Computed values

## O/Al(110) at a coverage of 6.7 atoms/nm², recoil ejection of Al from the surface, one trajectory following a 8.683 eV push of Al directly away from the surface along its normal, 7 Al-Al and 4 Al-O bonds holding it, 1.75 Å beneath the uppermost atom, 0.90 nm² cell at 0 K
r2SCAN molecular dynamics results
kinetic energy of the Al along the normal (at 6.97 fs): 7.70 eV
kinetic energy of the Al along the normal (at 14.47 fs): 6.63 eV
kinetic energy of the Al along the normal (at 21.32 fs): 5.08 eV
kinetic energy of the Al along the normal (at 30.89 fs): 3.75 eV
kinetic energy of the Al along the normal (at 41.97 fs): 2.80 eV
kinetic energy of the Al along the normal (at 52.51 fs): 2.19 eV